Relaxed structures from a DFT study of the etch step *AlF2 + HF(g) → *AlF2-F + H (on 1 O), where F is shared with Al (HF splitting its H-F bond; once the site has reacted with 2 HF) on bare α-Al2O3(1-102)

They can include metastable forms, forms that only their symmetry keeps from distorting, and reference structures, such as a clean host or a free molecule. Many lattices were held, and may come from another functional. Learned potentials proposed many of the starting structures, and made any amorphous part.

A slab (60 Al, 3 F, 3 H and 90 O atoms), relaxed in r2SCAN+rVV10 with the first 50 atoms held:
156
Lattice="10.7983 0 0 0.6738 11.2722 0 0 0 25" pbc="T T F"
O 1.942 0.214 6
O 6.597 0.615 6
O 8.556 2.468 6
O 2.412 2.869 6
O 4.371 4.723 6
O 9.026 5.123 6
O 10.985 6.977 6
O 4.841 7.378 6
O 6.8 9.231 6
O 0.657 9.632 6
Al 8.32 0.701 6.405
Al 1.066 1.7 6.405
Al 4.136 2.955 6.405
Al 7.68 3.955 6.405
Al 10.75 5.21 6.405
Al 3.495 6.209 6.405
Al 6.565 7.464 6.405
Al 10.109 8.464 6.405
Al 2.38 9.719 6.405
Al 5.924 10.718 6.405
O 10.227 0.906 6.92
O 4.373 1.151 6.92
O 6.042 3.16 6.92
O 10.987 3.405 6.92
O 1.858 5.415 6.92
O 6.802 5.66 6.92
O 8.472 7.669 6.92
O 2.617 7.914 6.92
O 4.287 9.924 6.92
O 9.231 10.169 6.92
Al 2.884 0.315 7.686
Al 6.163 1.457 7.686
Al 9.498 2.569 7.686
Al 1.979 3.712 7.686
Al 5.314 4.824 7.686
Al 8.592 5.966 7.686
Al 1.129 7.078 7.686
Al 4.408 8.221 7.686
Al 7.743 9.333 7.686
Al 11.021 10.475 7.686
O 7.975 1.323 8.135
O 1.775 1.754 8.135
O 3.791 3.577 8.135
O 8.389 4.008 8.135
O 10.404 5.831 8.135
O 4.204 6.263 8.135
O 6.22 8.086 8.135
O 10.818 8.517 8.135
O 2.035 10.34 8.135
O 6.633 10.772 8.135
O 5.488 1.724 9.413
O 10.09 2.154 9.413
O 1.301 3.978 9.409
O 5.911 4.403 9.415
O 7.92 6.238 9.413
O 1.723 6.663 9.41
O 3.729 8.479 9.401
O 8.338 8.922 9.418
O 10.343 10.741 9.418
O 4.149 11.176 9.4
Al 8.599 0.933 9.809
Al 1.098 2.056 9.801
Al 4.411 3.179 9.807
Al 7.724 4.3 9.81
Al 11.026 5.433 9.802
Al 3.532 6.545 9.801
Al 6.844 7.697 9.8
Al 10.148 8.831 9.805
Al 2.656 9.944 9.792
Al 5.951 11.08 9.797
O 7.09 0.103 10.503
O 1.228 0.338 10.48
O 2.909 2.352 10.497
O 7.853 2.597 10.514
O 9.53 4.607 10.499
O 3.658 4.842 10.506
O 5.344 6.852 10.486
O 10.277 7.118 10.495
O 1.154 9.125 10.517
O 6.092 9.368 10.494
Al 3.005 0.662 11.191
Al 6.358 1.758 11.207
Al 9.677 2.906 11.211
Al 2.156 4.001 11.207
Al 5.475 5.139 11.192
Al 8.777 6.282 11.178
Al 1.284 7.403 11.176
Al 4.601 8.51 11.158
Al 7.882 9.681 11.204
Al 11.227 10.796 11.221
O 3.531 9.967 11.518
O 4.818 0.559 11.567
O 9.469 0.972 11.585
O 0.686 2.783 11.58
O 5.28 3.218 11.587
O 7.288 5.058 11.58
O 1.092 5.48 11.574
O 3.091 7.308 11.572
O 7.7 7.752 11.581
O 9.71 9.579 11.602
O 4.784 5.443 12.844
O 9.388 5.901 12.85
O 0.613 7.708 12.843
O 5.199 8.098 12.836
O 2.31 0.84 12.866
O 6.987 1.331 12.88
O 9.008 3.192 12.881
O 2.781 3.56 12.888
O 7.17 9.998 12.875
O 1.057 10.405 12.949
Al 2.959 10.302 13.198
Al 5.249 0.16 13.297
Al 8.799 1.314 13.296
Al 1.348 2.29 13.335
Al 4.585 3.461 13.324
Al 7.925 4.636 13.309
Al 0.391 5.737 13.291
Al 3.696 6.883 13.282
Al 6.995 7.978 13.286
Al 10.312 9.113 13.288
O 0.535 4.069 14.021
O 2.201 6.083 14.048
O 4.599 10.442 14.044
O 10.597 1.509 14.054
O 4.867 1.821 14.086
O 6.41 3.863 14.056
O 7.145 6.32 14.07
O 8.811 8.32 14.055
O 2.928 8.615 14.099
O 9.515 10.818 14.08
Al 6.639 2.097 14.511
Al 7.936 9.949 14.53
Al 2.41 4.297 14.561
Al 5.509 5.499 14.562
Al 9.043 6.507 14.59
Al 1.328 7.759 14.562
Al 4.855 8.739 14.57
Al 11.263 11.015 14.63
Al 9.75 3.26 14.768
O 8.329 2.072 14.978
O 4.147 4.337 14.968
O 8.81 4.759 14.99
O 10.771 6.609 14.976
O 4.614 6.985 14.971
O 6.586 8.838 14.998
O 11.244 9.244 15.009
O 2.097 2.588 15.127
O 6.413 0.193 15.152
H 4.134 1.418 15.432
H 5.691 0.089 15.8
O 0.75 0.248 16.098
F 4.065 0.989 16.313
F 10.549 2.876 16.384
Al 1.257 1.951 16.469
H 1.619 10.831 16.742
F 1.741 1.994 18.04

A slab (60 Al, 3 F, 3 H and 90 O atoms), relaxed in r2SCAN+rVV10 with the first 50 atoms held:
156
Lattice="10.7983 0 0 0.6738 11.2722 0 0 0 25" pbc="T T F"
O 1.942 0.214 6
O 6.597 0.615 6
O 8.556 2.468 6
O 2.412 2.869 6
O 4.371 4.723 6
O 9.026 5.123 6
O 10.985 6.977 6
O 4.841 7.378 6
O 6.8 9.231 6
O 0.657 9.632 6
Al 8.32 0.701 6.405
Al 1.066 1.7 6.405
Al 4.136 2.955 6.405
Al 7.68 3.955 6.405
Al 10.75 5.21 6.405
Al 3.495 6.209 6.405
Al 6.565 7.464 6.405
Al 10.109 8.464 6.405
Al 2.38 9.719 6.405
Al 5.924 10.718 6.405
O 10.227 0.906 6.92
O 4.373 1.151 6.92
O 6.042 3.16 6.92
O 10.987 3.405 6.92
O 1.858 5.415 6.92
O 6.802 5.66 6.92
O 8.472 7.669 6.92
O 2.617 7.914 6.92
O 4.287 9.924 6.92
O 9.231 10.169 6.92
Al 2.884 0.315 7.686
Al 6.163 1.457 7.686
Al 9.498 2.569 7.686
Al 1.979 3.712 7.686
Al 5.314 4.824 7.686
Al 8.592 5.966 7.686
Al 1.129 7.078 7.686
Al 4.408 8.221 7.686
Al 7.743 9.333 7.686
Al 11.021 10.475 7.686
O 7.975 1.323 8.135
O 1.775 1.754 8.135
O 3.791 3.577 8.135
O 8.389 4.008 8.135
O 10.404 5.831 8.135
O 4.204 6.263 8.135
O 6.22 8.086 8.135
O 10.818 8.517 8.135
O 2.035 10.34 8.135
O 6.633 10.772 8.135
O 5.494 1.723 9.413
O 10.093 2.16 9.407
O 1.3 3.978 9.411
O 5.914 4.404 9.414
O 7.918 6.238 9.418
O 1.725 6.663 9.409
O 3.729 8.481 9.406
O 8.33 8.922 9.418
O 10.343 10.738 9.409
O 4.148 11.171 9.403
Al 8.608 0.928 9.801
Al 1.098 2.053 9.799
Al 4.414 3.174 9.807
Al 7.726 4.301 9.81
Al 11.027 5.437 9.802
Al 3.535 6.547 9.803
Al 6.838 7.701 9.801
Al 10.141 8.835 9.805
Al 2.656 9.943 9.794
Al 5.951 11.081 9.796
O 7.095 0.108 10.509
O 1.228 0.336 10.473
O 2.909 2.349 10.495
O 7.866 2.6 10.522
O 9.531 4.607 10.508
O 3.662 4.842 10.505
O 5.342 6.854 10.492
O 10.274 7.118 10.494
O 1.155 9.122 10.511
O 6.086 9.371 10.497
Al 2.994 0.651 11.189
Al 6.372 1.754 11.219
Al 9.679 2.91 11.208
Al 2.157 4.002 11.199
Al 5.477 5.138 11.19
Al 8.774 6.289 11.179
Al 1.283 7.408 11.176
Al 4.59 8.52 11.171
Al 7.875 9.685 11.212
Al 11.243 10.778 11.229
O 4.818 0.557 11.556
O 9.499 0.973 11.55
O 0.682 2.782 11.585
O 5.289 3.217 11.581
O 7.292 5.053 11.587
O 1.094 5.483 11.567
O 3.09 7.306 11.574
O 7.691 7.754 11.588
O 9.701 9.579 11.587
O 3.519 9.972 11.551
O 4.795 5.441 12.844
O 9.386 5.89 12.849
O 0.606 7.706 12.844
O 5.192 8.101 12.846
O 2.308 0.844 12.854
O 7.074 1.361 12.882
O 9.013 3.156 12.933
O 2.786 3.567 12.872
O 7.126 10.022 12.876
O 1.019 10.402 12.957
Al 8.863 1.254 13.221
Al 5.139 0.134 13.287
Al 1.362 2.279 13.335
Al 4.576 3.439 13.311
Al 7.931 4.636 13.312
Al 0.4 5.758 13.277
Al 3.691 6.881 13.284
Al 6.989 7.975 13.294
Al 10.34 9.167 13.29
Al 2.877 10.327 13.255
O 4.88 1.795 14.004
O 0.555 4.084 13.993
O 2.204 6.08 14.045
O 8.802 8.328 14.038
O 9.481 10.821 14.007
O 10.562 1.522 14.106
O 6.437 3.843 14.071
O 7.152 6.313 14.082
O 2.911 8.601 14.118
O 4.55 10.44 14.107
Al 6.577 2.07 14.459
Al 2.428 4.305 14.547
Al 7.93 9.953 14.509
Al 5.511 5.489 14.559
Al 9.048 6.513 14.584
Al 1.311 7.76 14.568
Al 4.836 8.729 14.575
Al 9.845 3.303 14.725
Al 11.122 11.009 14.926
O 4.163 4.325 14.958
O 8.832 4.742 14.987
O 10.772 6.59 14.973
O 4.617 6.975 14.976
O 6.572 8.856 15.001
O 11.195 9.211 15.023
O 8.287 2.091 15.118
O 2.114 2.614 15.097
O 6.457 0.217 15.203
H 5.731 0.031 15.812
O 1.276 0.114 15.757
H 8.566 1.418 15.788
F 9.581 0.248 16.367
Al 1.288 1.835 16.361
F 10.594 2.824 16.357
H 2.13 10.728 16.439
F 1.809 1.761 17.924
